Calculated properties

r2SCAN+rVV10 predicts that an unsupported 6-cation-layer slab model of the rutile (P42/mnm) GeO<sub>2</sub> (101) surface (2×1 cell, with 5 HF taken up on each face per 46 Å² cell) (remark: not checked against measurements; some molecules are loosely bound and turn easily; sensitive to the arrangement of H) has a mean bond length of F bound to 1 cation (at the face with the higher vacuum level) of 1.78 Å, a mean Bader charge of F bound to 1 cation (at the face with the higher vacuum level) of -0.74 e, a mean Bader charge of FH bound to no cations (at the face with the higher vacuum level) of 0.01 e, a ⟨d<sub>M</sub>–O⟩ for μ_3-O at the higher-E<sub>vac</sub> surface of 1.88 Å, a mean atoms-in-molecules (AIM) charge per O atom bonded to 3 cations at the face whose vacuum level lies higher of -1.30 e and an average bond length of 2-fold cation-coordinated OH at the termination with the higher vacuum level of 1.89 Å.